Computed values

[HSE] Cu2MoSe4 in I-42m: calculated smallest direct gap = 1.813 eV, hole mass (harmonic mean over directions) = 0.656 m_e